compound & case & functional & remark & minimum bond distance r$_{min}$(Ru–Al) [Å] & longest Ru–Al bond length [Å] & shortest Ru–Ru bond length [Å] & largest bonded Ru–Ru distance [Å] & r(Ru_surf–As_ads) [Å] \\
\hline
clean RuAl(110) & surface Ru atom (bonded to 6 Al and 4 Ru, and to As of the adsorbate; 0.1 Å above the adsorbate-free surface's top heavy atom) beside intact adsorbed AsH3, adsorption density 1.00 nm⁻² & r2SCAN+rVV10 & at best metastable, as a reacted form is lower & 2.57 & 2.65 & 3.01 & 3.05 & 2.42 \\